Computed values

bare Al(111), surface Al atom (bonded to 9 Al, and to B of the adsorbate; level with the adsorbate-free surface's top heavy atom; one of 2 alike) beside the adsorbed product of the step BCl3 → BCl2* + Cl*, coverage 0.91 per nm² by RPBE ΔSCF on r2SCAN+rVV10 geometries (remark: its lab check passed, but had no case like this; the product may have lower forms) -> EB(Al 2p3/2) (EF = 0, calibrated to one experimental line) 72.46 eV, aluminum 2p3/2 core-electron binding energy shift (ΔCEBE) from the same level in the substrate -0.19 eV
bare AlN(10-10), surface Al atom (bonded to 3 N, and to C of the adsorbate; level with the adsorbate-free surface's top heavy atom) beside intact adsorbed CF2, coverage 1.08 per nm² by HSE06 ΔSCF on r2SCAN+rVV10 geometries (remark: its lab check passed, but had no case like this; its calibration, in a metal, may not carry over; at best metastable, as a reacted form is lower) -> Al 2p3/2 binding energy (referenced to the vacuum level of the adsorbate-free surface, calibrated to one measured line) 77.44 eV
amorphous Al2O3 with 7.2 OH groups/nm², surface Al atom (bonded to 3 O, and to O of the adsorbate; 1.5 Å below the adsorbate-free surface's top heavy atom) beside intact adsorbed Ti(OiPr)4, coverage 0.45 × 10¹⁴ cm⁻² by PBEsol ΔSCF on r2SCAN+rVV10 geometries (remark: its lab check passed, but had no case like this; one small patch, and a learned potential made the glass; the surface is metastable, as it has a lower form; its calibration, in a metal, may not carry over; a bond of the surface opens) -> Al 2p3/2 binding energy (referenced to the vacuum level of the adsorbate-free surface, calibrated to one measured line) 79.31 eV
hydroxyl-covered monoclinic HfO2(001) with a bridging OH density of 7.6 × 10¹⁴ cm⁻², Al atom (in CH3AlCl; bonded to C and Cl, and to 3 O of the surface) of the adsorbed product of the step O-H* + AlMe2Cl → O-AlMeCl* + CH4, coverage 0.95 × 10¹⁴ cm⁻² by r2SCAN ΔSCF on r2SCAN+rVV10 geometries (remark: its lab check passed, but had no case like this; its calibration, in a metal, may not carry over; the product may have lower forms) -> Al 2p3/2 binding energy (referenced to the vacuum level of the adsorbate-free surface, calibrated to one measured line) 78.60 eV